Computed values

- HfF4(-111), reaction Hf* + 4 F* + 2 H(Me2amd)(g) → Hf vacancy + HfF2(Me2amd)2(g) + 2 HF(g) (Me2amd = N,N'-dimethylacetamidinate) at a top Hf atom (originally bonded to 6 F), 1.78 nm² cell: RPBE//r2SCAN+rVV10 (remark: r2SCAN+rVV10 missed its lab check on which materials etch) overall reaction energy, normalised to the number of atoms removed 2.38 eV
- solid CaF2 (space group Fm-3m), etch reaction CaF2(s) + HCOOH(g) → CaF(HCOO)(g) + HF(g): RPBE//r2SCAN+rVV10 (remark: only r2SCAN+rVV10 has a lab check's verdict) overall reaction energy, normalised to the number of atoms removed 2.90 eV
- α-AlF3(01-12) with one extra AlF3 formula unit, reaction Al* + 3 F* + iPrOH(g) → AlF2(OiPr)(g) + HF(g) at the added Al atom (originally bonded to 5 F), simulation cell with a 1.92 nm² cross-section parallel to the surface: rev-vdW-DF2//r2SCAN+rVV10 (remark: r2SCAN+rVV10 missed its lab check on which materials etch) overall reaction energy, normalised to the number of atoms removed 3.30 eV
- ZnF2(101) surface, reaction Zn* + 2 F* + Hacac(g) → Zn vacancy + ZnF(acac)(g) + HF(g) at a top Zn atom (originally bonded to 5 F), simulation cell with a 1.32 nm² cross-section parallel to the surface: RPBE//r2SCAN+rVV10 (remark: r2SCAN+rVV10 missed its lab check on which materials etch) overall reaction energy, normalised to the number of atoms removed 1.79 eV
- bulk SnF4 (space group I4/mmm), etch reaction SnF4(s) + CH3CN(g) → SnF4(CH3CN)(g): r2SCAN+rVV10 overall reaction energy, normalised to the number of atoms removed 1.26 eV
- ScF3(100) surface at a six-coordinate site, reaction Sc* + 3 F* + HBr(g) → Sc vacancy + ScF2Br(g) + HF(g) at a top Sc atom (originally bonded to 6 F), simulation cell with a 1.62 nm² cross-section parallel to the surface: r2SCAN+rVV10 (remark: this method missed its lab check on which materials etch; includes a rearrangement of the surface; the vacancy's form may be peculiar to r2SCAN+rVV10) overall reaction energy, normalised to the number of atoms removed 4.63 eV
- fluorinated (-111) facet of m-HfO2 carrying 18.3 F per square nanometre, reaction Hf* + 4 F* + TMEDA(g) → Hf vacancy + HfF4(TMEDA)(g) (TMEDA = tetramethylethylenediamine) at a top Hf atom (originally bonded to 6 F; already out on the surface, 6.3 Å from its lattice site), 1.31 nm² supercell with the surface rebuilt: HSE06-D3(BJ)//r2SCAN+rVV10 (remark: not checked against measurements; the surface has many rebuilt forms, and lower ones may exist; the surface is metastable, as it has a lower form) overall reaction energy, normalised to the number of atoms removed 0.54 eV
- solid GaF3 (space group R-3c), etch reaction GaF3(s) + 2 N2H4(g) → GaF3(N2H4)2(g): ωB97M-V//r2SCAN+rVV10 (remark: only r2SCAN+rVV10 has a lab check's verdict) overall reaction energy, normalised to the number of atoms removed 0.02 eV
- solid CuCl (space group F-43m), etch reaction CuCl(s) + Hdmae(g) → Cu(dmae)(g) + HCl(g) (dmae = 2-dimethylaminoethoxide): r2SCAN+rVV10 overall reaction energy, normalised to the number of atoms removed 3.42 eV
- SrF2(111) surface, reaction Sr* + 2 F* + 2 CH3COOH(g) → Sr vacancy + Sr(CH3COO)2(g) + 2 HF(g) at a top Sr atom (originally bonded to 7 F), simulation cell with a 1.29 nm² cross-section parallel to the surface: r2SCAN+rVV10 (remark: this method missed its lab check on which materials etch) overall reaction energy, normalised to the number of atoms removed 6.05 eV
- solid Y2O3 (space group Ia-3), etch reaction 1/2 Y2O3(s) + 3 HCl(g) + 2 CH3CN(g) → YCl3(CH3CN)2(g) + 1.5 H2O(g): RPBE//r2SCAN+rVV10 (remark: only r2SCAN+rVV10 has a lab check's verdict) overall reaction energy, normalised to the number of atoms removed -1.49 eV
- adsorbate-free MgO(100), reaction Mg* + 2 HCl(g) + 2 NMe3(g) → Mg vacancy holding 2 H + MgCl2(NMe3)2(g) at a top Mg atom (originally bonded to 5 O), simulation cell with a 1.41 nm² cross-section parallel to the surface: HSE06-D3(BJ)//r2SCAN+rVV10 (remark: not checked against measurements) overall reaction energy, normalised to the number of atoms removed -1.34 eV